Simulation summary

## Si atom jump along Si(0)–Si(2+)–O (entry 20, d(Si–Si) = 2.36 Å, θ(Si–O–Si) = 139°) in Si(001)/SiO₂ interface model A
HSE06 (VASP, on relaxed structures, hybrid on mesh: True) results
defect formation energy E_form, taking the atom in crystalline silicon as the reference: 4.15 eV